Task: estimate the ωB97X-D3(BJ) result for gaseous TiF3(NMe2) (name: (dimethylamido)trifluorotitanium).
Answer: largest F-Ti-N angle 108 degrees